We ran r2SCAN+rVV10 on the (110) face of Ag₅SbS₄ (Cc, #9) and found that its surface formation energy is 0.59 J m⁻².
When the (110) face of Ag₂SnTeS₂ (Cmc2₁, #36) is calculated with r2SCAN+rVV10 (remark: perhaps lowered by a distortion), the surface formation energy is 0.39 J m⁻².